Calculated properties

Formula, Symmetry, Functional, Result
Sr₆CaHf(BO₃)₆, "R3̄, rhombohedral", r²SCAN, mean Bader charge on strontium atoms 1.66 e; mean Bader charge on calcium atoms 1.63 e; mean Bader charge on hafnium atoms 2.73 e; mean Bader charge on boron atoms 2.40 e; mean Bader charge on oxygen atoms -1.59 e
SrAu2ZnGa2, P-3m1, r²SCAN, mean Bader charge on strontium atoms 1.43 e; mean Bader charge on gold atoms -1.14 e; mean Bader charge on zinc atoms 0.45 e; mean Bader charge on gallium atoms 0.20 e
intermetallic Cu₃Au₈Zn₂, "Cmmm, orthorhombic", r²SCAN, mean Bader charge on copper atoms 0.36 e; mean Bader charge on gold atoms -0.30 e; mean Bader charge on zinc atoms 0.65 e
intermetallic MnCu₃Au₄, "Pmma, orthorhombic", r²SCAN, mean Bader charge on manganese atoms 1.03 e; mean Bader charge on copper atoms 0.32 e; mean Bader charge on gold atoms -0.50 e
intermetallic Ba₂PdAg, "Fm3̄m, cubic", r²SCAN, mean Bader charge on barium atoms 1.15 e; mean Bader charge on palladium atoms -1.35 e; mean Bader charge on silver atoms -0.95 e
ScCo₆Ge₄Si₂, "P6/mmm, hexagonal", r²SCAN, mean Bader charge on scandium atoms 1.55 e; mean Bader charge on cobalt atoms -0.29 e; mean Bader charge on germanium atoms -0.20 e; mean Bader charge on silicon atoms 0.50 e
SrAg3In, Imma, r²SCAN, mean Bader charge on strontium atoms 1.42 e; mean Bader charge on silver atoms -0.49 e; mean Bader charge on indium atoms 0.06 e
Cs₂PaPu₂Se₆ (cesium protactinium plutonium selenide), "C2/m, monoclinic", r2SCAN+rVV10, mean Bader charge on cesium atoms 0.80 e; mean Bader charge on protactinium atoms 2.11 e; mean Bader charge on plutonium atoms 1.74 e; mean Bader charge on selenium atoms -1.20 e
ordered Bi₂Te₀.₅S₂.₅, "C2/m, monoclinic", r2SCAN+rVV10, mean Bader charge on bismuth atoms 1.25 e; mean Bader charge on tellurium atoms -0.60 e; mean Bader charge on sulfur atoms -0.88 e
Ti₂Ta₄Si₃C₃, "C2/c, monoclinic", r²SCAN, mean Bader charge on titanium atoms 1.49 e; mean Bader charge on tantalum atoms 1.47 e; mean Bader charge on silicon atoms -0.98 e; mean Bader charge on carbon atoms -1.97 e
C₈H₂₄O₄P₂S, "P4₂/nmc, tetragonal", r2SCAN+rVV10, mean Bader charge on carbon atoms -0.78 e; mean Bader charge on hydrogen atoms 0.09 e; mean Bader charge on phosphorus atoms 2.86 e; mean Bader charge on oxygen atoms -1.44 e; mean Bader charge on sulfur atoms 4.00 e
intermetallic YZrRh₂, "P4/mmm, tetragonal", r²SCAN, mean Bader charge on yttrium atoms 1.60 e; mean Bader charge on zirconium atoms 1.64 e; mean Bader charge on rhodium atoms -1.62 e
NiPt9In2, P4/mmm, r²SCAN, mean Bader charge on nickel atoms 0.62 e; mean Bader charge on platinum atoms -0.32 e; mean Bader charge on indium atoms 1.15 e
Y3TaB7, Cmcm, r²SCAN, mean Bader charge on yttrium atoms 1.65 e; mean Bader charge on tantalum atoms 1.31 e; mean Bader charge on boron atoms -0.89 e
intermetallic Mn₅Ga, "Cmmm, orthorhombic", r²SCAN, mean Bader charge on manganese atoms 0.13 e; mean Bader charge on gallium atoms -0.65 e
FeSnCl4, P21/c, r2SCAN+U+rVV10, mean Bader charge on iron atoms 1.37 e; mean Bader charge on tin atoms 1.37 e; mean Bader charge on chlorine atoms -0.68 e
Ti2TaZn, P4/mmm, r²SCAN, mean Bader charge on titanium atoms 0.90 e; mean Bader charge on tantalum atoms -0.61 e; mean Bader charge on zinc atoms -1.18 e
BaCaMoF₇ (barium calcium molybdenum fluoride), "P2₁/c, monoclinic", r2SCAN+U, mean Bader charge on barium atoms 1.76 e; mean Bader charge on calcium atoms 1.69 e; mean Bader charge on molybdenum atoms 2.15 e; mean Bader charge on fluorine atoms -0.80 e
intermetallic NiAuZn₃, "P2₁/m, monoclinic", r²SCAN, mean Bader charge on nickel atoms -0.21 e; mean Bader charge on gold atoms -0.66 e; mean Bader charge on zinc atoms 0.29 e
YAu₂Te₃ (yttrium gold telluride), "C2/m, monoclinic", r2SCAN+rVV10, mean Bader charge on yttrium atoms 1.80 e; mean Bader charge on gold atoms -0.34 e; mean Bader charge on tellurium atoms -0.37 e
Ba₂WO₅ (barium tungsten oxide), "Pnma, orthorhombic", r²SCAN, mean Bader charge on barium atoms 1.61 e; mean Bader charge on tungsten atoms 3.07 e; mean Bader charge on oxygen atoms -1.26 e
CsZnPdF₅ (cesium zinc palladium fluoride), "Imma, orthorhombic", r²SCAN, mean Bader charge on cesium atoms 0.94 e; mean Bader charge on zinc atoms 1.53 e; mean Bader charge on palladium atoms 1.10 e; mean Bader charge on fluorine atoms -0.71 e
intermetallic MnRh₂Ir₅, "I4/mmm, tetragonal", r²SCAN, mean Bader charge on manganese atoms 1.01 e; mean Bader charge on rhodium atoms 0.10 e; mean Bader charge on iridium atoms -0.24 e
intermetallic Y₃HfCo₈, "R3m, rhombohedral", r²SCAN, mean Bader charge on yttrium atoms 1.45 e; mean Bader charge on hafnium atoms 1.36 e; mean Bader charge on cobalt atoms -0.71 e
NiHfSnS3, Cmcm, r2SCAN+rVV10, mean Bader charge on nickel atoms 0.18 e; mean Bader charge on hafnium atoms 2.15 e; mean Bader charge on tin atoms 0.91 e; mean Bader charge on sulfur atoms -1.08 e
Sr₂InAlSe₅ (strontium indium aluminum selenide), "Cmc2₁, orthorhombic", r2SCAN+rVV10, mean Bader charge on strontium atoms 1.52 e; mean Bader charge on indium atoms 1.23 e; mean Bader charge on aluminum atoms 2.22 e; mean Bader charge on selenium atoms -1.30 e
KLiUTe3, Cmcm, r2SCAN+rVV10, mean Bader charge on potassium atoms 0.82 e; mean Bader charge on lithium atoms 0.86 e; mean Bader charge on uranium atoms 1.79 e; mean Bader charge on tellurium atoms -1.16 e
Ca₂Ir₅SnSi₂ (calcium iridium tin silicide), "P4/mbm, tetragonal", r²SCAN, mean Bader charge on calcium atoms 1.38 e; mean Bader charge on iridium atoms -1.20 e; mean Bader charge on tin atoms 0.67 e; mean Bader charge on silicon atoms 1.28 e
NaCa₂GaCl₆ (sodium calcium gallium chloride), "R3, rhombohedral", r2SCAN+rVV10, mean Bader charge on sodium atoms 0.89 e; mean Bader charge on calcium atoms 1.60 e; mean Bader charge on gallium atoms 0.75 e; mean Bader charge on chlorine atoms -0.81 e
Hf₂Mn₂Si₂C, "C2/m, monoclinic", r²SCAN, mean Bader charge on hafnium atoms 1.73 e; mean Bader charge on manganese atoms 0.18 e; mean Bader charge on silicon atoms -1.03 e; mean Bader charge on carbon atoms -1.76 e
Ba2AlSnSe5, Cmc21, r2SCAN+rVV10, mean Bader charge on barium atoms 1.45 e; mean Bader charge on aluminum atoms 2.19 e; mean Bader charge on tin atoms 1.12 e; mean Bader charge on selenium atoms -1.24 e
intermetallic Y₃AgAl₃, "C2/m, monoclinic", r²SCAN, mean Bader charge on yttrium atoms 1.54 e; mean Bader charge on silver atoms -1.86 e; mean Bader charge on aluminum atoms -0.92 e